DFT results

Within HSE06 hybrid DFT, AlIr$_{5}$ (P4/mmm, no. 123) (lattice parameters set to Au$_{5}$Al values) (remark: doubtful: it relaxed to a cell whose proportions differ from the given one's by over 8%) is found to have an electronic density of states near the Fermi level (within about 0.2 eV) of 0.588 states/eV per atom, a C11 of 84.03 GPa, a C12 of 157.9 GPa, a C13 of 97.49 GPa, a C33 of 97.76 GPa and a C44 of -8.99 GPa.

Within DFT (PBEsol), Co$_{3}$InSc$_{2}$ (P6$_{3}$/mmc, no. 194) is found to have a shear sound speed (polycrystalline) of 2.254 km/s and a θ$_{D}$ from the mean sound velocity of 306.8 K.

Mo$_{2}$N$_{4}$NbZr (P$\bar{3}$m1, no. 164) was studied in MACE-MPA-0 (machine-learned potential), where its G$_{Hill}$ equals 71.77 GPa, its Young's modulus (Voigt–Reuss–Hill average) equals 198.6 GPa, its C11 equals 406.3 GPa, its C12 equals 205.1 GPa, its C13 equals 222.3 GPa and its C33 equals 460.1 GPa.

Within DFT-LDA, Au$_{2}$IrPd$_{4}$Pt (I4/mmm, no. 139) (remark: doubtful: the average over energy may be far from the value at the Fermi level itself, and can even change the other way) is found to have an electronic density of states near the Fermi level (within about 0.2 eV) of 1.331 states/eV per atom.